DFT results

compound  system  functional  remark  result
H2(ads) → 2 H(ads) on Cp-covered Mo(110) (2.3 Cp nm⁻²)  periodic surface cell of 1.75 square nanometres  harmonic transition-state theory on r2SCAN+rVV10//rev-vdW-DF2  the same calculation in rev-vdW-DF2 missed its lab check on clean surfaces' barriers; an adsorbed state may be short-lived  lg(k_fwd/s⁻¹) at 200 °C 13.0; lg(k_fwd/s⁻¹) at 300 °C 13.1; lg(k_fwd/s⁻¹) at 400 °C 13.1
bond-breaking step RuO3* → RuO2* + O* on nitrogen-precovered ruthenium (0001), 5.9 N nm⁻²  periodic surface cell of 1.02 square nanometres  harmonic transition-state theory on r2SCAN+rVV10//rev-vdW-DF2  the same calculation in rev-vdW-DF2 missed its lab check on clean surfaces' barriers  lg(k_fwd/s⁻¹) at 200 °C 10.7; lg(k_fwd/s⁻¹) at 300 °C 11.1; lg(k_fwd/s⁻¹) at 400 °C 11.4; log10(k_rev/s⁻¹) at 300 °C, per site at unit coverages 7.5